When SnPdPtSi [No. 26] (-0.5% (010) biaxial strain) is calculated with GGA-PBEsol, the longest Pt–X distance (X = first-shell neighbor) is 2.953 Å and the strain component in the direction normal to (010) is 0.594 %.